Computed values

| compound | space group | case | functional | remark | result |
|---|---|---|---|---|---|
| short-circuited TaN(111)/Hf₀.₅Zr₀.₅O₂(001)/TaN(111) capacitor with a polar Pca2_1 film and Ta-terminated electrodes | - | single-domain ordered alloy with 8 cation layers, abrupt contacts to rock-salt TaN strained to the film's lattice, zero of polarization at cubic fluorite, polarized away from the top contact, where 1/2 O is added per outermost cation | LDA on r2SCAN+rVV10 geometries | not checked against measurements; an electrode reconstructed; an electrode reconstructed in the reference capacitor | shift of the top interface's electron barrier from the stoichiometric interface's -0.27 eV |
| decomposition of adsorbed HCl to Cl and H adatoms on Si-terminated tetragonal-phase WSi₂(112) already carrying 12.1 F adatoms per square nanometer | - | 1.24 nm² of surface per periodic cell | optB88-vdW//rev-vdW-DF2 | the same calculation in rev-vdW-DF2 missed its lab check on clean surfaces' barriers; the layer has a lower arrangement that the search missed; the surface itself rearranges; the layer rearranges into a higher form than its reference, and a lower one may exist; the search may have missed a lower arrangement of the layer; may include a further rebuilding of the surface; the saddle is mainly another motion than the bond's breaking | energy of the transition state relative to the gas-phase reactant 0.47 eV; energy of the transition state less that on the clean surface, both relative to the gas 0.53 eV |
| aqueous complexation reaction [Bi(C₂H₈N₂)(H₂O)₅]3+ + C₂H₈N₂ = [Bi(C₂H₈N₂)₂(H₂O)₄]3+ + H₂O | - | ligand, in any protonation state: ethylenediamine | LC-ωPBE-D3(BJ)/SMD//B3LYP-D4 with no outer waters | the same calculation in ωB97M-V/SMD missed its lab check; the method's mean absolute error on like measurements is 10.4 log units | log10 of the binding constant at 25 °C 11.4 |
| Sn-doped GaN (P63mc, 6.25% of N sites substituted, 2.7×10²¹ cm⁻³) | - | periodic dopants in charge state q = 0, undoped lattice parameters from r2SCAN, w/o SOC | LAK on r2SCAN geometries | not checked against measurements | theoretical mean energy of the minority-spin Sn p level in the gap (above the valence band edge) 1.42 eV; theoretical bottom of the minority-spin Sn p level in the gap (above the valence band edge) 0.96 eV; theoretical top of the minority-spin Sn p level in the gap (above the valence band edge) 1.98 eV; filling of the minority-spin Sn p level in the gap 100 %; share on Sn of the minority-spin Sn p level in the gap 36 % |
| reaction Mo((CH3)3CN)2(N(CH3)2)2(g) + 2/3 Si3H8(g) → MoSi2(s) + 2 (CH3)3CNH2(g) + 2 CH3NCH2(g) + 5/3 H2(g) | - | - | optB88-vdW//rev-vdW-DF2 | this method missed its lab check, putting depositions too far uphill | electronic reaction energy -0.33 eV; reaction free energy with each gas at 1 bar (200 °C) -2.80 eV; reaction free energy with each gas at 1 bar (300 °C) -3.29 eV; reaction free energy with each gas at 1 bar (400 °C) -3.79 eV |
| dissociation of adsorbed SiBrI₃ into SiI₃* and Br* on Si-terminated Mo₅Si₃(110) | - | - | rev-vdW-DF2 | this method missed its lab check | activation barrier from the adsorbed reactant 0.39 eV; energy of the transition state relative to the gas-phase reactant -2.21 eV |
| an O vacancy near the interface of SiO2 on relaxed Si0.5Ge0.5(001) | - | 3.1 Å into the amorphous SiO2 from interface 1, at a site bonded to 2 Si | HISS | one site in one model; not converged with the cell's size; the same calculation in HSE06 missed its lab check | effective correlation energy U (charge +1) -1.99 eV |
| GeTe | R3m | polar rhombohedral phase, tension in the [101̄1] direction, other stresses zero | r2SCAN | - | strain energy (at 13.8% tensile strain) 26.4 meV/atom; strain energy (at 15% tensile strain) 29.9 meV/atom; strain energy (at 17.5% tensile strain) 36.3 meV/atom |